compound & symmetry & system & theory & remark & result \\
\hline
monoclinic HfO2 & - & substitutional yttrium on the hafnium site adjacent to substitutional tungsten on the hafnium site, q = -1, S = 1, approximate C1 symmetry & r2SCAN on HSE06 geometries & - & net spin magnetization summed over all Hf sites 0.09 electrons; net spin magnetization summed over all O sites 0.46 electrons; net spin magnetization summed over all W sites 1.46 electrons; net spin magnetization summed over all Y sites 0.00 electrons \\
monoclinic ZrO2 & P2_1/c, no. 14 & substitutional lanthanum on the zirconium site adjacent to substitutional hafnium on the zirconium site, charge state 0, total spin 1/2, approximate point group C1 & HSE06 & a lower, rearranged state exists & net spin magnetization summed over all Hf sites -0.01 electrons; net spin magnetization summed over all La sites 0.02 electrons; net spin magnetization summed over all O sites 1.01 electrons; net spin magnetization summed over all Zr sites -0.02 electrons \\
A-type La2O3 & - & substitutional yttrium on the lanthanum site adjacent to substitutional hafnium on the lanthanum site, charge state 0, total spin 1/2, approximate point group C1 & DD-PBE0 on HSE06 geometries & - & net spin magnetization summed over all Hf sites 0.00 electrons; net spin magnetization summed over all La sites 0.48 electrons; net spin magnetization summed over all O sites 0.45 electrons; net spin magnetization summed over all Y sites 0.07 electrons \\
beta-Si3N4 & P6_3/m, no. 176 & silicon-on-nitrogen antisite adjacent to substitutional hafnium on the silicon site, q = -2, S = 1/2, 3-fold coordinated N site with a mean Si–N distance of 1.74 Å, approximate C1 symmetry & DD-PBE0 on HSE06 geometries & - & net spin magnetization summed over all Hf sites 0.17 electrons; net spin magnetization summed over all N sites 0.27 electrons; net spin magnetization summed over all Si sites 0.56 electrons \\
ordered Hf0.5Zr0.5O2 & Pc, no. 7 & oxygen monovacancy adjacent to substitutional tungsten on the hafnium site, polar orthorhombic, layer-by-layer Hf/Zr ordering on (001), defect charge +3, total spin 1/2, O site (nearest neighbors: 2 Hf + 2 Zr, avg. 2.19 Å), defect point group ≈ C1 & DD-PBE0 on HSE06 geometries & - & net spin magnetization summed over all Hf sites 0.01 electrons; net spin magnetization summed over all O sites 0.23 electrons; net spin magnetization summed over all W sites 0.72 electrons; net spin magnetization summed over all Zr sites 0.04 electrons \\
HfSiO4 & I4_1/amd, no. 141 & substitutional manganese on the hafnium site, defect charge 0, electron spin 3/2, point symmetry close to C_2v & DD-PBE0 on HSE06 geometries & - & net spin magnetization summed over all Hf sites 0.01 electrons; net spin magnetization summed over all Mn sites 3.16 electrons; net spin magnetization summed over all O sites -0.18 electrons; net spin magnetization summed over all Si sites 0.01 electrons \\